r2SCAN, of the electrons alone predicts that FeSbSe (P2_1/c) has a n of 4.866 and a n_max − n_min of 0.125.